SnZrSSe3, sheet, uniaxial Δa/a_0 = +3.6%, with a the shortest lattice vector by vdW-DF-C09 => theoretical E_g 0.00 eV